First-principles data

At the r2SCAN+U level, Bi$_{2}$FeGaO$_{6}$ (space group P1, no. 1) shows a ΔE$_{f}$ of -1.6 eV per atom.

At the r2SCAN+rVV10 level, AsCd$_{2}$P$_{3}$Si$_{2}$ (space group C2, no. 5) shows a ΔE$_{f}$ of -0.3 eV per atom.